Computed values

Formula; System; Functional; Remark; Result
N(CH3)2 adsorbed on Si-terminated tetragonal MoSi2(112) precovered with 1.2 N(CH3)2 per nm²; A = 1.65 nm²; rev-vdW-DF2; -; "shortest bond from adsorbate N to surface Si 1.73 Å; longest C-H bond length within the adsorbate 1.11 Å; C-N bond length within the adsorbate 1.45 Å"
atomic N adsorbed on Si-terminated NbSi2(10-12) precovered with 3.9 Si per nm²; 1.53 nm² cell; rev-vdW-DF2; "the surface itself rearranges; the search may have missed a lower arrangement of the layer"; "shortest bond from adsorbate N to surface Si 1.72 Å; shortest bond from adsorbate N to surface Nb 2.23 Å"